Ga2AlBN4 (Pm) | SevenNet-l3i5 (machine-learned potential) | ΔHf -0.7 eV/atom
SnPb2Se2Te (Imm2) | PET-MAD-S 1.6 (machine-learned potential) | ΔHf -0.5 eV/atom
AlB2-type TaB2 (P6/mmm) | PBE | ΔHf -0.7 eV/atom [experiment: formation enthalpy -209.2 kJ/mol (hexagonal, 298 K)]
Au2LiKS2 (Amm2) | PBE | ΔHf -0.7 eV/atom
ordered SnS0.5Se0.5 (R-3m) | LDA | ΔHf -0.4 eV/atom
ZrSiO4 (Ima2) | PBEsol | ΔHf -3.0 eV/atom [experiment: ZrSiO4 (phase not stated): formation enthalpy -2033.4 kJ/mol (298 K)]
ZnCuO2 (P3m1) | SevenNet-l3i5 (machine-learned potential) | ΔHf -0.9 eV/atom
WNbTa2C4 (R3m) | revPBE (remark: doubtful: it includes the strain energy of another functional's geometry) | ΔHf -0.4 eV/atom
Ni2CoFe (Pmm2) | PET-OMat-S (machine-learned potential) | ΔHf -0.1 eV/atom
Ge2TaAsTe5 (P3m1) | optB88-vdW | ΔHf -0.1 eV/atom
NbTi2N3 (Pmmn) | PET-MAD-S 1.6 (machine-learned potential) | ΔHf -1.7 eV/atom
titanium dioxide (P63/mmc) | SevenNet-l3i5 (machine-learned potential) | ΔHf -3.0 eV/atom [experiment: TiO2 (TiO2 type): formation enthalpy -945 kJ/mol, or -3.26 eV/atom]